Computed values

Calculations on hexagonal LuZn₃PAs₂ (space group P-6m2) (under uniaxial strain of -1% in the [0001] direction) with PBEsol+U yield a volume per atom of 24.0 Å³ per atom.